DFT results

orthorhombic Ga4AgCu3Pt8 (space group Immm) by r2SCAN => electronic density of states near the Fermi level (within about 0.4 eV) 0.249 states/eV per atom